Simulation summary

tetragonal AgMgInF6 (space group P42nm, #102), p-type transport
functional: r2SCAN + SOC
remark: The holes are so heavy that they may hop rather than move in bands, which the calculation assumes
300 K Seebeck coefficient when doped to 1e+18 carriers per cubic centimeter: 816 μV K⁻¹
300 K Seebeck coefficient when doped to 1e+19 carriers per cubic centimeter: 618 μV K⁻¹
300 K Seebeck coefficient when doped to 1e+20 carriers per cubic centimeter: 419 μV K⁻¹
300 K Seebeck coefficient when doped to 1e+21 carriers per cubic centimeter: 216 μV K⁻¹

orthorhombic Rb2CuCl3 (space group Pnma, #62), electron carriers
functional: HSE06 + SOC
300 K Seebeck coefficient when doped to 1e+18 carriers per cubic centimeter: -380 μV K⁻¹
300 K Seebeck coefficient when doped to 1e+19 carriers per cubic centimeter: -192 μV K⁻¹
300 K Seebeck coefficient when doped to 1e+20 carriers per cubic centimeter: -63 μV K⁻¹

chalcopyrite beryllium silicon nitride, p-type transport
functional: HSE06 + SOC
300 K Seebeck coefficient when doped to 1e+18 carriers per cubic centimeter: 704 μV K⁻¹
300 K Seebeck coefficient when doped to 1e+19 carriers per cubic centimeter: 506 μV K⁻¹
300 K Seebeck coefficient when doped to 1e+20 carriers per cubic centimeter: 310 μV K⁻¹
300 K Seebeck coefficient when doped to 1e+21 carriers per cubic centimeter: 128 μV K⁻¹

monoclinic BaSr5O6 (space group C2/m, #12), p-type transport
functional: HSE06 + SOC
300 K Seebeck coefficient when doped to 1e+18 carriers per cubic centimeter: 704 μV K⁻¹
300 K Seebeck coefficient when doped to 1e+19 carriers per cubic centimeter: 506 μV K⁻¹
300 K Seebeck coefficient when doped to 1e+20 carriers per cubic centimeter: 310 μV K⁻¹
300 K Seebeck coefficient when doped to 1e+21 carriers per cubic centimeter: 132 μV K⁻¹

antiperovskite Ca3SnO (space group Pm-3m), holes
functional: HSE06 + SOC
300 K Seebeck coefficient when doped to 1e+18 carriers per cubic centimeter: 272 μV K⁻¹
300 K Seebeck coefficient when doped to 1e+19 carriers per cubic centimeter: 112 μV K⁻¹
300 K Seebeck coefficient when doped to 1e+20 carriers per cubic centimeter: 43 μV K⁻¹

γ-silicon nitride, electron carriers
functional: HSE06 + SOC
300 K Seebeck coefficient when doped to 1e+18 carriers per cubic centimeter: -466 μV K⁻¹
300 K Seebeck coefficient when doped to 1e+19 carriers per cubic centimeter: -272 μV K⁻¹
300 K Seebeck coefficient when doped to 1e+20 carriers per cubic centimeter: -104 μV K⁻¹
300 K Seebeck coefficient when doped to 1e+21 carriers per cubic centimeter: -26 μV K⁻¹

cubic calcium titanate, electron carriers
functional: HSE06 + SOC
300 K Seebeck coefficient when doped to 1e+18 carriers per cubic centimeter: -582 μV K⁻¹
300 K Seebeck coefficient when doped to 1e+19 carriers per cubic centimeter: -385 μV K⁻¹
300 K Seebeck coefficient when doped to 1e+20 carriers per cubic centimeter: -199 μV K⁻¹
300 K Seebeck coefficient when doped to 1e+21 carriers per cubic centimeter: -69 μV K⁻¹

CaNiF6 (space group R-3), electrons
functional: r2SCAN+U + SOC
remark: The electrons are so heavy that they may hop rather than move in bands, which the calculation assumes
300 K Seebeck coefficient when doped to 1e+18 carriers per cubic centimeter: -824 μV K⁻¹
300 K Seebeck coefficient when doped to 1e+19 carriers per cubic centimeter: -625 μV K⁻¹
300 K Seebeck coefficient when doped to 1e+20 carriers per cubic centimeter: -427 μV K⁻¹
300 K Seebeck coefficient when doped to 1e+21 carriers per cubic centimeter: -232 μV K⁻¹